{"compound": "orthorhombic NaAuBr4·2H2O", "space_group": "No. 62", "method": "r2SCAN+rVV10", "modulus of rigidity [GPa]": 6.8, "Young's modulus [GPa]": 18.1, "ν": 0.33, "crystallographic density D_x [g/cm^3]": 4.43, "incompressibility K [GPa]": 17.3, "elastic anisotropy (universal index)": 3.0}
{"compound": "Mn12P7", "space_group": "P-6", "method": "r2SCAN", "partial DOS of Mn 3d states at E_F per eV and Mn atom": 0.59, "partial DOS of P 3p states at E_F per eV and P atom": 0.11}
{"compound": "tetragonal ZnIr3Ti2", "space_group": "No. 123", "method": "r2SCAN", "imaginary part of the dielectric constant due to interband transitions at 0.5 eV": 19, "imaginary part of the dielectric constant due to interband transitions at 0.75 eV": 20, "imaginary part of the dielectric constant due to interband transitions at 1 eV": 20, "imaginary part of the dielectric constant due to interband transitions at 1.25 eV": 25, "imaginary part of the dielectric constant due to interband transitions at 1.5 eV": 29, "imaginary part of the dielectric constant due to interband transitions at 2 eV": 22}
{"compound": "rhombohedral SnAlCr6", "space_group": "No. 148", "method": "r2SCAN", "average volume per atom [Å^3/atom]": 15.7}
{"compound": "NiTi2O2(PO4)2", "space_group": "P21/c", "method": "r2SCAN+U", "electron effective mass along b [mₑ]": 4.8, "effective electron mass at 24° to the a* axis [mₑ]": 6.9, "electron mass 24° off the c-axis [mₑ]": 19}
{"compound": "orthorhombic Sn4ZnBa", "space_group": "No. 63", "method": "r2SCAN", "plasma energy [eV]": 3.59, "r.m.s. Fermi speed [×10⁵ m/s]": 6.13, "ρ_0λ product [×10⁻¹⁶ Ω m²]": 25.5, "lowest plasma frequency ω_p [eV]": 2.02, "maximum Drude plasma frequency [eV]": 4.43, "ρλ product along the best axis [×10⁻¹⁶ Ω m²]": 16.1}
{"compound": "cubic NpFr2Cl6", "space_group": "No. 225", "method": "r2SCAN+U", "NN Np–Cl separation [Å]": 2.61, "NN Fr–Cl separation [Å]": 3.83}
{"compound": "tetragonal CoMoTi6", "space_group": "No. 139", "method": "r2SCAN", "modulus of rigidity [GPa]": 46.7, "Young's modulus [GPa]": 124, "ν": 0.33, "crystallographic density D_x [g/cm^3]": 5.73, "incompressibility K [GPa]": 120, "elastic anisotropy (universal index)": 0.54}
{"compound": "orthorhombic In2MgSr3", "space_group": "No. 65", "method": "r2SCAN", "volume-normalised absorption cross-section of a small spherical particle in water over 400–700 nm [μm²/μm³]": 30, "volume-normalised absorption cross-section of a small spherical particle in water over 700–1350 nm [μm²/μm³]": 8.4}
{"compound": "orthorhombic Al4IrRhLa2", "space_group": "No. 38", "method": "r2SCAN", "electron occupation of the 5d subshell per lanthanum atom": 2.1, "occupied La 5d band centre relative to E_F [eV]": -2.54, "electron occupation of the 4f subshell per lanthanum atom": 0.2, "occupied La 4f band centre relative to E_F [eV]": -1.81, "electron occupation of the 4d subshell per rhodium atom": 8.5, "occupied Rh 4d band centre relative to E_F [eV]": -2.93}
{"compound": "C16H14N2O3", "space_group": "P-1", "method": "r2SCAN+rVV10", "average Bader volume per C atom [Å3]": 9.7, "average Bader volume per H atom [Å3]": 6.2, "average Bader volume per O atom [Å3]": 15.8, "average Bader volume per N atom [Å3]": 14.4}
{"compound": "rhombohedral potassium hexafluoroosmate(V)", "space_group": "No. 148", "method": "r2SCAN shifted to the HSE06 gap", "threshold energy for direct absorption of 1 per micrometer [eV]": 3.82, "calculated E_onset − E_g [eV]": 0.00, "threshold energy for direct absorption of 10 per micrometer [eV]": 3.85, "coefficient of direct absorption for 589 nm light [per μm]": 0.00, "ideal solar cell efficiency η (thickness L = 0.5 μm, direct absorption) [%]": 0.2}
{"compound": "monoclinic MnSrTlI5", "space_group": "No. 15", "method": "r2SCAN+U+rVV10", "average Bader volume per Tl atom [Å3]": 36.6, "average Bader volume per Sr atom [Å3]": 20.5, "average Bader volume per Mn atom [Å3]": 16.6, "average Bader volume per I atom [Å3]": 55.2}
{"compound": "orthorhombic Zn3LaSr2", "space_group": "No. 65", "method": "r2SCAN", "electronic DOS at the Fermi energy [per eV per atom]": 0.65}
{"compound": "hexagonal Cu2Ba", "space_group": "No. 191", "method": "r2SCAN", "11 component of the elastic stiffness tensor in Voigt notation [GPa]": 73.5, "12 component of the elastic stiffness tensor in Voigt notation [GPa]": 31.5, "13 component of the elastic stiffness tensor in Voigt notation [GPa]": 29.6, "33 component of the elastic stiffness tensor in Voigt notation [GPa]": 60.8, "44 component of the elastic stiffness tensor in Voigt notation [GPa]": 22.4}
{"compound": "triclinic C20H20F6O4PS12", "space_group": "No. 2", "method": "r2SCAN+rVV10", "electric field gradient V_zz at P [×10²¹ V/m²]": -0.49, "asymmetry parameter η of the P EFG tensor": 0.39}
{"compound": "cubic TiInAg3Se4", "space_group": "No. 215", "method": "r2SCAN+rVV10", "formation energy from the elements [eV/atom]": -0.49}
{"compound": "Aurivillius-phase SBTi", "space_group": "No. 36", "method": "r2SCAN", "VB1–VB2 splitting [eV]": 0.00}
{"compound": "V2B", "space_group": "I4/mcm", "method": "r2SCAN", "electron occupation of the 3d subshell per vanadium atom": 3.9, "occupied V 3d band centre relative to E_F [eV]": -1.95, "electron occupation of the 2p subshell per boron atom": 2.7, "occupied B 2p band centre relative to E_F [eV]": -3.44}
{"compound": "cubic RhMnTe", "space_group": "No. 216", "method": "r2SCAN", "11 component of the elastic stiffness tensor in Voigt notation [GPa]": 147, "12 component of the elastic stiffness tensor in Voigt notation [GPa]": 98.7, "44 component of the elastic stiffness tensor in Voigt notation [GPa]": 34.7}
{"compound": "rhombohedral PtTlF6", "space_group": "No. 148", "method": "HSE06", "calculated electronic band gap [eV]": 2.28}
{"compound": "tetragonal Ag6GeO8S", "space_group": "No. 141", "method": "r2SCAN", "R at λ = 450 nm [%]": 21, "R at λ = 550 nm [%]": 19, "R at λ = 633 nm [%]": 19, "R at λ = 650 nm [%]": 19}
{"compound": "monoclinic LaBaN4", "space_group": "No. 5", "method": "r2SCAN", "bulk modulus B [GPa]": 80}
{"compound": "rhombohedral CoNi2TeO6", "space_group": "No. 146", "method": "r2SCAN+U shifted to the HSE06 gap", "threshold energy for direct absorption of 1 per micrometer [eV]": 3.69, "calculated E_onset − E_g [eV]": 0.61, "threshold energy for direct absorption of 10 per micrometer [eV]": 4.40, "coefficient of direct absorption for 589 nm light [per μm]": 0.00, "ideal solar cell efficiency η (thickness L = 0.5 μm, direct absorption) [%]": 1.0}
{"compound": "monoclinic SnRhY4Ge4", "space_group": "No. 12", "method": "r2SCAN", "average Bader volume per Y atom [Å3]": 16.4, "average Bader volume per Rh atom [Å3]": 21.4, "average Bader volume per Sn atom [Å3]": 30.1, "average Bader volume per Ge atom [Å3]": 24.9}
{"compound": "monoclinic FeBa2TeO6", "space_group": "No. 12", "method": "r2SCAN+U shifted to the HSE06 gap", "refractive index at 589 nm for light polarized at 4° to b": 2.02, "refractive index (589 nm, 36° from c)": 2.04, "refractive index n at 54° from [100] (λ = 589 nm)": 2.06}
{"compound": "rhombohedral Bi3CaO6", "space_group": "No. 148", "method": "r2SCAN", "11 component of the elastic stiffness tensor in Voigt notation [GPa]": 117, "12 component of the elastic stiffness tensor in Voigt notation [GPa]": 39.9, "13 component of the elastic stiffness tensor in Voigt notation [GPa]": 78.9, "33 component of the elastic stiffness tensor in Voigt notation [GPa]": 188, "44 component of the elastic stiffness tensor in Voigt notation [GPa]": 32.4, "14 component of the elastic stiffness tensor in Voigt notation [GPa]": 11.1}
{"compound": "tetragonal Pd7ZrGe2", "space_group": "No. 139", "method": "r2SCAN", "electron occupation of the 4d subshell per zirconium atom": 2.7, "occupied Zr 4d band centre relative to E_F [eV]": -3.36, "electron occupation of the 4d subshell per palladium atom": 9.3, "occupied Pd 4d band centre relative to E_F [eV]": -3.56, "electron occupation of the 4s subshell per germanium atom": 1.4, "occupied Ge 4s band centre relative to E_F [eV]": -9.48}
{"compound": "antiperovskite Pt3SrP", "method": "r2SCAN", "bulk modulus B [GPa]": 142}
{"compound": "tetragonal Au3MoTi4", "space_group": "No. 123", "method": "r2SCAN", "R at λ = 450 nm [%]": 49, "R at λ = 550 nm [%]": 56, "R at λ = 633 nm [%]": 52, "R at λ = 650 nm [%]": 52}
{"compound": "monoclinic Ta6TeSe2", "space_group": "No. 12", "method": "r2SCAN+rVV10", "plasma energy [eV]": 1.88, "r.m.s. Fermi speed [×10⁵ m/s]": 1.94, "ρ_0λ product [×10⁻¹⁶ Ω m²]": 31.2, "lowest plasma frequency ω_p [eV]": 1.56, "maximum Drude plasma frequency [eV]": 2.04, "ρλ product along the best axis [×10⁻¹⁶ Ω m²]": 27.2}
{"compound": "ZnInGa2", "space_group": "P4/mmm", "method": "r2SCAN", "partial DOS of Zn 3d states at E_F per eV and Zn atom": 0.010, "partial DOS of In 5s states at E_F per eV and In atom": 0.13, "partial DOS of In 5p states at E_F per eV and In atom": 0.21, "partial DOS of Ga 4s states at E_F per eV and Ga atom": 0.12, "partial DOS of Ga 4p states at E_F per eV and Ga atom": 0.30}